Calculated properties

- amorphous Ga-Zn-O with Ga:Zn = 1:2, O atom (bonded to 2 Ga and 2 Zn; 3.02 Å from the defect) at interstitial H (charge +1; as a hydroxyl; nearest metals Zn at 2.3 Å, Zn at 2.4 Å, Ga at 2.5 Å, Zn at 2.5 Å and Zn at 2.6 Å): r²SCAN (remark: not checked against measurements; a learned potential made the glass; without the cell's charged background, about 0.2 eV higher per unit of positive charge; with the core hole its sign may differ) O 1s binding energy shift without final-state effects, relative to the O average in the defect-free film 1.04 eV, change in the atom's initial-state O 1s binding energy on introducing the defect 0.22 eV
- low-density a-InGaZnO4 model with ρ = 5.53 g·cm⁻³, O atom (bonded to 1 In, 1 Ga and 1 Zn; to 1 In, 1 Ga and 2 Zn without the defect; 1.90 Å from the defect) at an O vacancy (charge +2; the missing O was bonded to 1 In, 2 Ga and 1 Zn; nearest metals In at 2.4 Å, Ga at 2.5 Å, Zn at 2.5 Å, Ga at 2.7 Å and Ga at 3.3 Å): r²SCAN (remark: not checked against measurements; a learned potential made the glass; without the cell's charged background, about 0.2 eV higher per unit of positive charge; with the core hole its sign may differ) O 1s binding energy shift without final-state effects, relative to the O average in the defect-free film 0.19 eV, change in the atom's initial-state O 1s binding energy on introducing the defect 0.34 eV
- amorphous In-Ga-O with In:Ga = 1:1, O atom (bonded to 3 In and 1 Ga; 2.94 Å from the defect) at interstitial H (charge -1; as a hydroxyl; nearest metals Ga at 2.4 Å, Ga at 2.5 Å, In at 2.7 Å, In at 2.7 Å and Ga at 2.7 Å): r²SCAN (remark: not checked against measurements; a learned potential made the glass; metals trap two of the electrons, and in HSE06 such forms are almost never as stable as charge +1; includes a lasting rearrangement of the glass; without the cell's charged background, about 0.2 eV higher per unit of positive charge; with the core hole its sign may differ) O 1s binding energy shift without final-state effects, relative to the O average in the defect-free film -0.12 eV, change in the atom's initial-state O 1s binding energy on introducing the defect -0.17 eV
- amorphous In-Zn-O with In:Zn = 1:5, O atom (bonded to 1 In and 3 Zn; 3.61 Å from the defect) at an O vacancy holding two H (charge +2; as one H on metal and a hydroxyl; the missing O was bonded to 1 In and 3 Zn; nearest metals Zn at 1.9 Å, Zn at 2.2 Å, In at 2.3 Å, Zn at 2.8 Å and Zn at 3.1 Å): r²SCAN (remark: not checked against measurements; a learned potential made the glass; without the cell's charged background, about 0.2 eV higher per unit of positive charge; with the core hole its sign may differ) O 1s binding energy shift without final-state effects, relative to the O average in the defect-free film 0.13 eV, change in the atom's initial-state O 1s binding energy on introducing the defect 0.00 eV